DFT results

Within r²SCAN, YZrP<sub>2</sub> in R-3m is found to have a ρλ figure of merit for basal-plane transport of 13.92 10⁻¹⁶ Ω m² and a ρλ figure of merit for c-axis transport of 14.91 10⁻¹⁶ Ω m².

Within PET-OMat-S+D3(BJ) (machine-learned potential), Sr<sub>4</sub>Te<sub>3</sub> in R-3m is found to have a single-crystal elastic constant C44 of 14.28 GPa, a Poisson's ratio (Voigt–Reuss–Hill average) of 0.276, a polycrystalline longitudinal elastic wave velocity v<sub>l</sub> of 3.078 km s⁻¹, a polycrystalline shear wave velocity of 1.712 km s⁻¹ and a Debye temperature (elastic) of 166.1 K.